crystal & symmetry & system & theory & remark & result \\
\hline
Ta₂Ti₄CN₂ & #5 & - & SevenNet-0 (machine-learned potential) & - & arithmetic mean of the Voigt and Reuss shear moduli 86.21 GPa; VRH Young's modulus 230.1 GPa; isotropic Poisson ratio (VRH) 0.335; longitudinal wave speed c_L in a polycrystal 6.412 km/s; polycrystalline shear wave velocity 3.196 km/s; Debye temperature (elastic) 454.4 K \\
ordered GaSe₀.₇₅S₁.₂₅ & #1 & - & r2SCAN & - & mean S–neighbor distance (2 nearest neighbors) 2.288 Å \\
BaLaNi₂Bi₂ & #164 & - & LDA & doubtful: it includes the strain energy of another functional's geometry & heat of formation -0.55 eV atom⁻¹ \\
InAl₂PAs₂ & #119 & - & PET-MAD-S 1.6 (machine-learned potential) & - & arithmetic mean of the Voigt and Reuss shear moduli 37.05 GPa; VRH Young's modulus 93.82 GPa; c11 123.2 GPa; c12 27.41 GPa; c13 50.13 GPa; c33 99.95 GPa \\
ordered CdSe₀.₆Te₀.₄ & #44 & +0.8% (010) biaxial strain & bond-order (force field) & - & average volume per atom 30.2 Å³ per atom \\
SnSi4 & C2/m & - & r2SCAN & - & calculated lowest direct bandgap 0.631 eV \\
rhombohedral KNbO₃ & #160 & -1% (112̄0) biaxial strain & HSE06 & - & calculated VBM–CBM gap 3.51 eV \\
ordered Cd₀.₅Zn₀.₅Te & #115 & - & r2SCAN & without LO-TO splitting & highest phonon wavenumber at q = 0 (without LO–TO splitting) 181 1/cm \\